- MoSi2-type Hf2Cu [I4/mmm], (001) biaxial strain, ε = -1.6%: r2SCAN (remark: doubtful: differences from other cells or methods may come from unequal k-meshes, smearings or other settings; without LO-TO splitting) highest zone-center phonon 162 cm⁻¹
- Pt3PO4F3 [R3]: PBE0@PBE calculated band gap 2.80 eV
- WTa6 [Fmmm]: EAM (force field) lowest optical phonon at the zone centre (negative if imaginary) 35.45 cm⁻¹
- orthorhombic V3ZnO6 [Cmmm]: PBE+U lattice constant a 7.351 Å, lattice constant b 10.07 Å, lattice constant c 3.022 Å